{"formula": "GaInZnO₄", "sg": "#160", "case": "lithium replacing indium, ordered model, charge -2, no free-carrier scattering, 1e20 defects/cm³", "xc": "PBEsol (partly with r²SCAN force constants) + T-matrix and Boltzmann transport", "remark": "the same calculation in r2SCAN missed its lab check on dopants that give free carriers; the defect's scattering is probably a little low; the real, disordered material conducts heat much less well; rough, as an atom is too loosely held to be harmonic", "phonon thermal conductivity parallel to the c-axis at T = 300 K [W/m·K]": 14.4}
{"formula": "zinc-blende InP", "sg": "F-43m", "case": "interstitial Al, charge +2, 1 unpaired electron, no free-carrier scattering, 1e20 defects/cm³", "xc": "PBEsol (partly with r²SCAN force constants) + T-matrix and Boltzmann transport", "remark": "the same calculation in r2SCAN missed its lab check on dopants that give free carriers; the defect's scattering is probably a little low; leaves out scattering by the defect's spin or reorientation", "lattice thermal conductivity at 300 K with defect scattering from force-constant changes only (defect mass neglected) [W/m·K]": 23.6}
{"formula": "ZnTe", "case": "tin replacing zinc, neutral, Sn relaxed off the site, like an interstitial beside a vacancy, 1e20 defects/cm³", "xc": "PBEsol (partly with r²SCAN force constants) + T-matrix and Boltzmann transport", "remark": "the same calculation in r2SCAN missed its lab check", "lattice thermal conductivity at 300 K with a boundary scattering length of 20 nm [W/m·K]": 2.05, "lattice thermal conductivity at 300 K with a boundary scattering length of 100 nm [W/m·K]": 3.53, "lattice thermal conductivity at 300 K with a boundary scattering length of 1000 nm [W/m·K]": 5.90}
{"formula": "ZnSe", "case": "germanium replacing zinc, neutral, 1e20 defects/cm³", "xc": "r²SCAN + T-matrix and Boltzmann transport", "remark": "this method missed its lab check", "lattice thermal conductivity at 300 K with a boundary scattering length of 20 nm [W/m·K]": 3.37, "lattice thermal conductivity at 300 K with a boundary scattering length of 100 nm [W/m·K]": 5.65, "lattice thermal conductivity at 300 K with a boundary scattering length of 1000 nm [W/m·K]": 7.97}
{"formula": "zincblende GeSi", "sg": "#216", "case": "strontium replacing silicon, ordered model, neutral, Sr relaxed off the site, like an interstitial beside a vacancy, 1e20 defects/cm³", "xc": "HSE06 (partly with r²SCAN force constants) + T-matrix and Boltzmann transport", "remark": "the same calculation in r2SCAN missed its lab check; rough, as its electronic state depends on the k-points; the real, disordered material conducts heat much less well; rough, as an atom is too loosely held to be harmonic", "lattice thermal conductivity at 300 K with a boundary scattering length of 20 nm [W/m·K]": 6.38, "lattice thermal conductivity at 300 K with a boundary scattering length of 100 nm [W/m·K]": 10.9, "lattice thermal conductivity at 300 K with a boundary scattering length of 1000 nm [W/m·K]": 15.8}
{"formula": "GaAs", "case": "tantalum replacing gallium, charge +1, 1 unpaired electron, no free-carrier scattering, 1e20 defects/cm³", "xc": "r²SCAN + T-matrix and Boltzmann transport", "remark": "this method missed its lab check on dopants that give free carriers; the defect's scattering is probably a little low; leaves out scattering by the defect's spin or reorientation; the force constants are rough; sensitive to a small gap between the defect's levels", "lattice thermal conductivity at 300 K with a boundary scattering length of 20 nm [W/m·K]": 5.08, "lattice thermal conductivity at 300 K with a boundary scattering length of 100 nm [W/m·K]": 9.10, "lattice thermal conductivity at 300 K with a boundary scattering length of 1000 nm [W/m·K]": 14.0}
{"formula": "4H-SiC", "case": "silver replacing silicon, 4H polytype, hexagonal (h) Si site, charge -1, 2 unpaired electrons, no free-carrier scattering, averaged over directions", "xc": "PBEsol (partly with r²SCAN force constants) + T-matrix and Boltzmann transport", "remark": "the same calculation in r2SCAN missed its lab check on dopants that give free carriers; the defect's scattering is probably a little low; leaves out scattering by the defect's spin or reorientation; may not be converged in the phonon mesh; rough, as it's largely extrapolated to long waves; rough, as its electronic state depends on the k-points; the force constants are rough; sensitive to a small gap between the defect's levels", "lattice thermal conductivity (LTC) with 1 × 10^21 defects/cm^3 at T = 300 K [W/m·K]": 35.9}
{"formula": "GaN", "case": "platinum replacing gallium, charge -1, 2 unpaired electrons, no free-carrier scattering, 1e20 defects/cm³, averaged over directions", "xc": "PBEsol (partly with r²SCAN force constants) + T-matrix and Boltzmann transport", "remark": "the same calculation in r2SCAN missed its lab check on dopants that give free carriers; the defect's scattering is probably a little low; leaves out scattering by the defect's spin or reorientation", "lattice thermal conductivity at 300 K with a boundary scattering length of 20 nm [W/m·K]": 14.7, "lattice thermal conductivity at 300 K with a boundary scattering length of 100 nm [W/m·K]": 28.8, "lattice thermal conductivity at 300 K with a boundary scattering length of 1000 nm [W/m·K]": 42.4}
{"formula": "β-Si₃N₄", "case": "arsenic replacing silicon, charge -3, As relaxed off the site, like an interstitial beside a vacancy, no free-carrier scattering, 1e20 defects/cm³, averaged over directions", "xc": "HSE06 (partly with r²SCAN force constants) + T-matrix and Boltzmann transport", "remark": "the same calculation in r2SCAN missed its lab check on dopants that give free carriers; the defect's scattering is probably a little low; this method makes the pure crystal's conductivity far too high", "lattice thermal conductivity at 300 K with a boundary scattering length of 20 nm [W/m·K]": 14.9, "lattice thermal conductivity at 300 K with a boundary scattering length of 100 nm [W/m·K]": 24.7, "lattice thermal conductivity at 300 K with a boundary scattering length of 1000 nm [W/m·K]": 37.2}
{"formula": "monoclinic ZrO₂", "case": "axes a < b < c", "xc": "HSE06 (partly with r²SCAN force constants) + Boltzmann transport (3- and 4-phonon and isotope scattering)", "remark": "not checked against measurements; the host's anharmonic force constants fit less well than usual", "κ_L along b at 300 K [W/m·K]": 11.7, "measured": "thermal conductivity = 7.1 W/(m K) (monoclinic, ceramic, 298 K, undoped)"}
{"formula": "zincblende AlP", "case": "ruthenium replacing aluminum, charge +1, no free-carrier scattering, 1e20 defects/cm³", "xc": "r²SCAN + T-matrix and Boltzmann transport", "remark": "this method missed its lab check on dopants that give free carriers; the defect's scattering is probably a little low", "LTC at 300 K with the defect modelled solely by changes in interatomic force constants [W/m·K]": 88.6}
{"formula": "wurtzite AlN", "sg": "P63mc", "case": "interstitial Ru, charge +2, no free-carrier scattering, averaged over directions", "xc": "HSE06 (partly with r²SCAN force constants) + T-matrix and Boltzmann transport", "remark": "the same calculation in r2SCAN missed its lab check on dopants that give free carriers; the defect's scattering is probably a little low", "phonon thermal conductivity at 300 K and a defect density of 1 × 10¹⁷ cm⁻³ [W/m·K]": 339, "phonon heat conductivity for 1 × 10¹⁸ defects per cubic centimetre at 300 K [W/m·K]": 330, "lattice thermal conductivity (LTC) with 1 × 10^19 defects/cm^3 at T = 300 K [W/m·K]": 264, "phononic thermal conductivity at 300 K with 1 × 10²⁰ defects per cubic centimeter [W/m·K]": 117, "lattice thermal conductivity (LTC) with 1 × 10^21 defects/cm^3 at T = 300 K [W/m·K]": 33.9}
{"formula": "zincblende BP", "case": "fluorine replacing phosphorus, charge -1, 1 unpaired electron, F relaxed off the site, no free-carrier scattering, 1e20 defects/cm³", "xc": "PBEsol (partly with r²SCAN force constants) + T-matrix and Boltzmann transport", "remark": "the same calculation in r2SCAN missed its lab check on dopants that give free carriers; leaves out scattering by the defect's spin or reorientation; from a small supercell, whose images affect the defect strongly", "lattice thermal conductivity at 300 K with a boundary scattering length of 20 nm [W/m·K]": 23.6, "lattice thermal conductivity at 300 K with a boundary scattering length of 100 nm [W/m·K]": 46.0, "lattice thermal conductivity at 300 K with a boundary scattering length of 1000 nm [W/m·K]": 73.3}
{"formula": "α-Ga₂O₃", "case": "nickel replacing gallium, charge -1, 2 unpaired electrons, no free-carrier scattering, 1e20 defects/cm³, averaged over directions", "xc": "r²SCAN + T-matrix and Boltzmann transport", "remark": "this method missed its lab check on dopants that give free carriers; the defect's scattering is probably a little low; leaves out scattering by the defect's spin or reorientation", "lattice thermal conductivity at 300 K with a boundary scattering length of 20 nm [W/m·K]": 5.88, "lattice thermal conductivity at 300 K with a boundary scattering length of 100 nm [W/m·K]": 9.15, "lattice thermal conductivity at 300 K with a boundary scattering length of 1000 nm [W/m·K]": 13.5}
{"formula": "Si", "case": "substitutional manganese, charge +1, 2 unpaired electrons, no free-carrier scattering, 1e20 defects/cm³", "xc": "r²SCAN + T-matrix and Boltzmann transport", "remark": "this method missed its lab check on dopants that give free carriers; leaves out scattering by the defect's spin or reorientation", "lattice thermal conductivity at 300 K with a boundary scattering length of 20 nm [W/m·K]": 12.7, "lattice thermal conductivity at 300 K with a boundary scattering length of 100 nm [W/m·K]": 23.3, "lattice thermal conductivity at 300 K with a boundary scattering length of 1000 nm [W/m·K]": 36.9}
{"formula": "bixbyite In₂O₃", "sg": "#206", "case": "iron replacing indium, S6-symmetric In site, charge +1, 4 unpaired electrons, no free-carrier scattering, 1e20 defects/cm³", "xc": "PBEsol (partly with r²SCAN force constants) + T-matrix and Boltzmann transport", "remark": "the same calculation in r2SCAN missed its lab check on dopants that give free carriers; the defect's scattering is probably a little low; leaves out scattering by the defect's spin or reorientation; the change in the bonds probably reaches beyond the atoms calculated", "LTC at 300 K with the defect modelled solely by changes in interatomic force constants [W/m·K]": 11.2}
{"formula": "cassiterite (SnO₂)", "case": "chromium replacing tin, neutral, 2 unpaired electrons, 1e20 defects/cm³", "xc": "r²SCAN + T-matrix and Boltzmann transport", "remark": "this method missed its lab check; leaves out scattering by the defect's spin or reorientation", "κ_lat perpendicular to c at 300 K [W/m·K]": 34.5, "phonon thermal conductivity parallel to the c-axis at T = 300 K [W/m·K]": 48.4}
{"formula": "GaSb", "case": "copper replacing gallium, charge -2, no free-carrier scattering, 1e20 defects/cm³", "xc": "r²SCAN + T-matrix and Boltzmann transport", "remark": "this method missed its lab check on dopants that give free carriers; the defect's scattering is probably a little low", "lattice thermal conductivity at 300 K with a boundary scattering length of 20 nm [W/m·K]": 4.19, "lattice thermal conductivity at 300 K with a boundary scattering length of 100 nm [W/m·K]": 9.61, "lattice thermal conductivity at 300 K with a boundary scattering length of 1000 nm [W/m·K]": 19.6}
{"formula": "AlSb", "case": "oxygen replacing antimony, charge +1, O relaxed off the site, no free-carrier scattering, 1e20 defects/cm³", "xc": "r²SCAN + T-matrix and Boltzmann transport", "remark": "this method missed its lab check on dopants that give free carriers; the defect's scattering is probably a little low", "lattice thermal conductivity at 300 K with a boundary scattering length of 20 nm [W/m·K]": 3.30, "lattice thermal conductivity at 300 K with a boundary scattering length of 100 nm [W/m·K]": 5.40, "lattice thermal conductivity at 300 K with a boundary scattering length of 1000 nm [W/m·K]": 8.43}
{"formula": "α-Al₂O₃", "case": "chromium replacing aluminum, charge -1, 4 unpaired electrons, no free-carrier scattering, 1e20 defects/cm³, averaged over directions", "xc": "PBEsol (partly with r²SCAN force constants) + T-matrix and Boltzmann transport", "remark": "the same calculation in r2SCAN missed its lab check on dopants that give free carriers; the defect's scattering is probably a little low; leaves out scattering by the defect's spin or reorientation; sensitive to a small gap between the defect's levels", "lattice thermal conductivity at 300 K with a boundary scattering length of 20 nm [W/m·K]": 10.8, "lattice thermal conductivity at 300 K with a boundary scattering length of 100 nm [W/m·K]": 16.8, "lattice thermal conductivity at 300 K with a boundary scattering length of 1000 nm [W/m·K]": 24.3}
{"formula": "C", "sg": "Fd-3m", "case": "interstitial Cu, charge -2, 1 unpaired electron, no free-carrier scattering, 1e20 defects/cm³", "xc": "PBEsol (partly with r²SCAN force constants) + T-matrix and Boltzmann transport", "remark": "the same calculation in r2SCAN missed its lab check on dopants that give free carriers; leaves out scattering by the defect's spin or reorientation; from a small supercell, whose images affect the defect strongly", "lattice thermal conductivity at 300 K with a boundary scattering length of 20 nm [W/m·K]": 55.7, "lattice thermal conductivity at 300 K with a boundary scattering length of 100 nm [W/m·K]": 124, "lattice thermal conductivity at 300 K with a boundary scattering length of 1000 nm [W/m·K]": 200}
{"formula": "cubic BAs", "case": "nickel replacing boron, charge +1, no free-carrier scattering, 1e20 defects/cm³", "xc": "r²SCAN + T-matrix and Boltzmann transport", "remark": "this method missed its lab check on dopants that give free carriers; rough, as its electronic state depends on the k-points", "lattice thermal conductivity at 300 K with a boundary scattering length of 20 nm [W/m·K]": 15.9, "lattice thermal conductivity at 300 K with a boundary scattering length of 100 nm [W/m·K]": 34.4, "lattice thermal conductivity at 300 K with a boundary scattering length of 1000 nm [W/m·K]": 53.4}
{"formula": "InAs", "case": "cadmium replacing indium, charge -1, no free-carrier scattering, 1e20 defects/cm³", "xc": "HSE06 (partly with r²SCAN force constants) + T-matrix and Boltzmann transport", "remark": "the same calculation in r2SCAN missed its lab check on dopants that give free carriers; the defect's scattering is probably a little low", "LTC at 300 K with the defect modelled solely by changes in interatomic force constants [W/m·K]": 22.4}
{"formula": "MgO", "sg": "Fm-3m", "case": "B on O's site, neutral, 3 unpaired electrons, 1e20 defects/cm³", "xc": "r²SCAN + T-matrix and Boltzmann transport", "remark": "this method missed its lab check; leaves out scattering by the defect's spin or reorientation", "lattice thermal conductivity at 300 K with defect scattering from the mass difference only [W/m·K]": 53.4, "LTC at 300 K with the defect modelled solely by changes in interatomic force constants [W/m·K]": 45.8}
{"formula": "InN", "case": "arsenic replacing nitrogen, neutral, 1e20 defects/cm³, averaged over directions", "xc": "r²SCAN + T-matrix and Boltzmann transport", "remark": "this method missed its lab check", "lattice thermal conductivity at 300 K with defect scattering from the mass difference only [W/m·K]": 95.2, "LTC at 300 K with the defect modelled solely by changes in interatomic force constants [W/m·K]": 64.3}
{"formula": "wurtzite ZnO", "sg": "P63mc", "case": "Sb on Zn's site, charge +2, 1 unpaired electron, no free-carrier scattering, 1e20 defects/cm³, averaged over directions", "xc": "PBEsol (partly with r²SCAN force constants) + T-matrix and Boltzmann transport", "remark": "the same calculation in r2SCAN missed its lab check on dopants that give free carriers; the defect's scattering is probably a little low; leaves out scattering by the defect's spin or reorientation", "LTC at 300 K with the defect modelled solely by changes in interatomic force constants [W/m·K]": 24.0}